DFT results

Mo2IrB2 (space group Pnnm), at the r2SCAN equilibrium geometry, lattice constants ordered c < a < b / r2SCAN + Boltzmann transport with a constant mean free path (remark: not checked against measurements) / relative resistivity change in a transverse magnetic field (orbital effect, averaged over three axes, B times mean free path of 100 T nm): 2.8 % / relative resistivity change in a transverse magnetic field (orbital effect, averaged over three axes, B times mean free path of 1000 T nm): 54 % / longitudinal orbital magnetoresistance Δρ/ρ at Bℓ = 100 T nm, averaged over three axes: 1.1 % / longitudinal orbital magnetoresistance Δρ/ρ at Bℓ = 1000 T nm, averaged over three axes: 19 %
interstitial H in amorphous In-Ga-Zn oxide (In:Ga:Zn = 2:1:1), 171-atom sample no. 7 / HSE06 + transition-state theory with r2SCAN prefactors (remark: a learned potential made the glass; the activation energy is too high, to judge by measurements) / lg(D / cm² s⁻¹) at 100 °C for q = +1: -16.7 / lg(D / cm² s⁻¹) at 200 °C for q = +1: -13.3 / lg(D / cm² s⁻¹) at 300 °C for q = +1: -11.2 / lg(D / cm² s⁻¹) at 400 °C for q = +1: -9.6
rutile TiO2 with 2 Al for Ti and 2 Ta for Ti in 8 formula units, lowest arrangement found, stress-free, space group Imma, the ideal rutile cell's axes a ≤ b, single domain at 0 K and fixed strain / GGA-PBEsol (remark: the same calculation in r2SCAN+rVV10 missed its lab check; undoped rutile TiO2 comes out much too soft) / c-axis relative permittivity between −1 and +1 MV/cm: 110 / induced dipole moment per unit volume along c in a 1 MV/cm field: 9.64 μC/cm2 / energy stored per unit volume in a 1 MV/cm field parallel to c: 4.63 J/cm³
clean (110) surface of tungsten, Cl atom (bonded to 3 W of the surface; one of 2 alike) of reacted BCl3 (split into BCl (on W) and 2 × Cl (on W)), at a coverage of 0.88/nm² / r2SCAN ΔSCF on r2SCAN+rVV10 geometries (remark: its lab check passed, but had no case like this; other products may be lower) / Fermi-referenced Cl 2p3/2 XPS binding energy calibrated to a single measured peak: 199.55 eV